Computed values

1. Al (Fm-3m), Ti-H pair (Ti on Al's site and interstitial H), 108-site supercell, 4.32 Å apart, sharing 1 host neighbour, H beside 4 Al: RPBE on rescaled r²SCAN geometries (remark: not checked against measurements; takes r2SCAN's k-mesh correction, which is too large for this functional; may not be converged with the k-mesh) binding energy (positive if they attract) -0.028 eV
2. Cu (Fm-3m), Al-Si pair (Al on Cu's site and Si on Cu's site), 108-site supercell, 3.61 Å apart, on lattice sites 3.57 Å apart, sharing 4 host neighbours: RPBE on rescaled r²SCAN geometries (remark: the same calculation in r2SCAN missed its lab check on indium's pairs in Cu and Ag; may not be converged with the k-mesh) binding energy (positive if they attract) 0.000 eV